Simulation summary

amorphous SiO2 with 4.1 OH per nm², reaction [C6H4N3]* + Ru(EtCp)2 → EtCp* + [C6H4N3]Ru(EtCp) (Ru(EtCp)2 = bis(ethylcyclopentadienyl)ruthenium) at a full inhibitor layer of benzotriazole (bound by benzotriazole + OH* → C6H4N3* + H2O; 2.1 per nm²), less one molecule per cell,, 1.45 nm² cell, gas at 10 Pa by transition-state theory on HSE06-D3(BJ)//r2SCAN+rVV10 (remark: not checked against measurements; from a constrained structure, not a true saddle; one patch of a glass that a learned potential made; the reference layer relaxed to a lower form; the separated products may be too high; the slab has a lower form; with estimated vibrations) -> log10 of the net rate per site in s⁻¹, ignoring competing reactions (150 °C) -29.6, log10 of the net rate per site in s⁻¹, ignoring competing reactions (250 °C) -23.3, log10 of the net rate per site in s⁻¹, ignoring competing reactions (350 °C) -19.0